First-principles data

According to r2SCAN+D3(BJ), orthorhombic black phosphorus (uniaxial [100] strain of -2.25%) has a lowest Γ-point phonon frequency excluding acoustic modes (imaginary reported as negative) of 135.9 cm^-1. According to PET-OMAD-S (machine-learned potential), cubic ordered Cd0.25Zn0.75O (P-43m, cubic) has a cell volume per atom of 12.8 Å3/atom.